DFT results

tetragonal Ti-Au-Zn compound Ti2AuZn in #123 by r²SCAN -> partial DOS of Ti 3d states at E_F per eV and Ti atom 0.90, partial DOS of Au 5d states at E_F per eV and Au atom 0.11, partial DOS of Zn 3d states at E_F per eV and Zn atom 0.016
orthorhombic Pu-Co-Al compound PuCoAl in #38 by r²SCAN -> partial DOS of Pu 6d states at E_F per eV and Pu atom 0.29, partial DOS of Pu 5f states at E_F per eV and Pu atom 0.99, partial DOS of Co 3d states at E_F per eV and Co atom 0.48, partial DOS of Al 3p states at E_F per eV and Al atom 0.18
monoclinic La4IrTeS2 in #10 by r²SCAN+rVV10 -> partial DOS of La 5d states at E_F per eV and La atom 0.90, partial DOS of La 4f states at E_F per eV and La atom 0.094, partial DOS of Ir 5d states at E_F per eV and Ir atom 0.24, partial DOS of Te 5s states at E_F per eV and Te atom 0.003, partial DOS of Te 5p states at E_F per eV and Te atom 0.079, partial DOS of S 3p states at E_F per eV and S atom 0.061
orthorhombic Zr2Rh3Si4 (zirconium rhodium silicide) in #64 by r²SCAN -> partial DOS of Zr 4d states at E_F per eV and Zr atom 0.58, partial DOS of Rh 4d states at E_F per eV and Rh atom 0.26, partial DOS of Si 3p states at E_F per eV and Si atom 0.16